Calculated properties

According to PBE, a sheet of CdCl2-type NiCl2 in R-3m (2 layers) has a highest spin magnetic moment among all atomic sites of 1.476 μB.

According to r2SCAN, the neutral V_Hf defect in Hf2N2O in I4/mmm (25-atom cell) (remark: doubtful) has a highest spin magnetic moment among all atomic sites of 0.491 μB.

According to PBEsol, a neutral Sn vacancy (site 1 of 3) in Sn3Ge5 in P3m1 (32-atom cell) has a highest spin magnetic moment among all atomic sites of 0.000 μB.

At the PBEsol level, a freestanding sheet of Cr2ICl2Br3 shows a highest spin magnetic moment among all atomic sites of 2.823 μB.

According to revPBE, the (001) surface of NiWO4 in P2/c (9.9 Å film) has a highest spin magnetic moment among all atomic sites of 1.584 μB.

According to r2SCAN, sodium ferrite (NaFeO2) in C2/m has a highest spin magnetic moment among all atomic sites of 4.023 μB. Measurements on NaFeO2 (β, Pna21) find an ordered moment of 4.2 μB (for Fe, 290 K).

According to r2SCAN, a freestanding sheet of AgCrP2Se6 in C2 (2 layers) has a highest spin magnetic moment among all atomic sites of 3.081 μB.

According to PBEsol, cubic manganese hexafluorozirconate has a highest spin magnetic moment among all atomic sites of 4.571 μB.

According to LDA, ReAg2Cl6 in R-3 has a highest spin magnetic moment among all atomic sites of 2.025 μB.

At the HSE06@PBE level, the Cs2MoTlF6 (110) surface in Fm-3m (13.5 Å film) shows a highest spin magnetic moment among all atomic sites of 2.458 μB.

According to rev-vdW-DF2, VBr3 in R-3 has a highest spin magnetic moment among all atomic sites of 1.912 μB.

At the r2SCAN level, a neutral H vacancy (site 1 of 2) in H4NF in P63mc (36-atom cell) (remark: doubtful) shows a highest spin magnetic moment among all atomic sites of 0.659 μB.

At the PBEsol level, the neutral Ti_i defect in tetragonal barium metatitanate (under -1% of biaxial strain in the (001) plane, 40-atom cell) shows a highest spin magnetic moment among all atomic sites of 0.937 μB.

At the PBE level, the Li2CrO3 (001) surface in C2/c (9.3 Å film) shows a highest spin magnetic moment among all atomic sites of 1.927 μB.

According to r2SCAN+D4, LiGdSe2 in R-3m has a highest spin magnetic moment among all atomic sites of 6.982 μB.

At the r2SCAN level, gadolinium scandium oxide (GdScO3) in P-3m1 shows a highest spin magnetic moment among all atomic sites of 6.811 μB.

At the PBE level, FeAlGaF9 in P3m1 shows a highest spin magnetic moment among all atomic sites of 4.193 μB.

According to LDA, Bi2FeAlO6 in R3 has a highest spin magnetic moment among all atomic sites of 3.903 μB.

According to r2SCAN, the neutral Ga_Se defect in a sheet of gallium monoselenide (GaSe) (36-atom cell) has a highest spin magnetic moment among all atomic sites of 0.133 μB.

According to LDA, a freestanding sheet of GeCrTe3 has a highest spin magnetic moment among all atomic sites of 2.725 μB.

At the PBEsol level, Fe5Co2MnPtNi in Pm shows a highest spin magnetic moment among all atomic sites of 2.713 μB.

At the PBEsol level, the CrMn3Te4 (10-10) surface in P-3m1 (7.1 Å film) (remark: not the ground state) shows a highest spin magnetic moment among all atomic sites of 3.566 μB.

At the PBE+U level, manganese(II) molybdate (MnMoO4) in P2/c (remark: not the ground state; doubtful: the moment doesn't fit the electron count, so bands are partly filled on this k-mesh) shows a highest spin magnetic moment among all atomic sites of 3.204 μB.

At the PBEsol level, the EuZn3 (110) surface in Fm-3m (4.7 Å film) shows a highest spin magnetic moment among all atomic sites of 6.666 μB.

According to PBE, the neutral V_Li defect (6-fold site) in Li4NI in R-3m (24-atom cell) has a highest spin magnetic moment among all atomic sites of 0.292 μB.

According to LDA, the (110) surface of Fe2CoNi in P4/mmm (8.1 Å film) has a highest spin magnetic moment among all atomic sites of 2.807 μB.

At the r2SCAN level, the N_O defect (4-fold site) in monoclinic hafnium(IV) oxide in P21/c (12.5% N) (remark: doubtful) shows a highest spin magnetic moment among all atomic sites of 0.517 μB.

According to SCAN, Heusler VCo2Sn has a highest spin magnetic moment among all atomic sites of 1.228 μB.

According to PBE, Y2Mn2O7 in Fd-3m has a highest spin magnetic moment among all atomic sites of 2.484 μB.

According to PBEsol, the (100) facet of lithium manganese(II) phosphate (LiMnPO4) in I-4 (7.2 Å film) has a highest spin magnetic moment among all atomic sites of 3.829 μB.

At the HSEsol level, a freestanding sheet of CrNbSe3S shows a highest spin magnetic moment among all atomic sites of 2.956 μB.

At the r2SCAN level, Sr2HfRuO6 in I4/m shows a highest spin magnetic moment among all atomic sites of 1.476 μB.